Simulation summary

r2SCAN gives Ta4Ni3B2 [P-62m] a bulk modulus K of 235 GPa.
r2SCAN+rVV10 predicts that cubic antiperovskite Ca3PN (110) on anti-Ruddlesden-Popper Ca4P2O (001) has a work of separation per unit area of 1.13 J m-2, a minimum atom–atom distance between film and substrate of 2.41 Å and an interface dipole of -1.24 eV.
r2SCAN+rVV10 with HSE06 band edges gives hexagonal LaBr3 (10-11) covered by rock-salt LiF (100) a valence band offset ΔE_v (positive if lower in the substrate) of -3.40 eV and a conduction band offset ΔE_c (positive if lower in the substrate) of 4.05 eV.
r2SCAN+rVV10 gives MAX-phase Ti2GaN (0001) on hexagonal WSe2 (0001) a minimum atom–atom distance between film and substrate of 2.50 Å and an interface dipole of 0.634 eV.
r2SCAN predicts that the Ge (100)/Sr interface has a specific interface energy γ_i of -1.69 J m-2.
HSE06 + spin-orbit coupling gives Hg0.375Cd0.625S0.3125Te0.6875/Hg0.375Cd0.625Se0.5625Te0.4375 on CdTe(001) a conduction band offset ΔE_c (positive if lower in the first layer) of -0.133 eV, a valence band offset ΔE_v (positive if lower in the second layer) of 0.0773 eV, a calculated band gap of the first layer of 0.472 eV and a calculated band gap of the second layer of 0.416 eV.
r2SCAN+rVV10 predicts that F-43m GaAs(110) on F-43m CdS(110) has a work of separation per unit area of 1.37 J m-2, a minimum atom–atom distance between film and substrate of 2.35 Å and an interface dipole of -0.0504 eV.
HSE06 + spin-orbit coupling predicts that the ZnSe/In0.75Al0.25P heterojunction on In0.75Al0.25P(110) (remark: this method failed a lab check: barrier for electrons) has a conduction band offset ΔE_c (positive if lower in the first layer) of 0.175 eV.
HSE06 predicts that BaSrPbTiO6 [I-4] has a calculated band gap of 3.06 eV.
r2SCAN+rVV10 with HSE06 band edges gives R3c BaB2O4(11-20) on P42/mnm GeO2(110) a valence band offset ΔE_v (positive if lower in the substrate) of 0.819 eV and a conduction band offset ΔE_c (positive if lower in the substrate) of 3.79 eV.
r2SCAN+rVV10 predicts that cubic ThN (110) on cubic Nb3Al2C (110), lattice match 2 has a work of separation per unit area of 3.28 J m-2, a minimum atom–atom distance between film and substrate of 1.91 Å and a work function difference (film minus the substrate) of -1.37 eV.
r2SCAN+rVV10 predicts that MAX-phase Zr2InN (0001) on trigonal GeO2 (10-10) has a minimum atom–atom distance between film and substrate of 1.97 Å.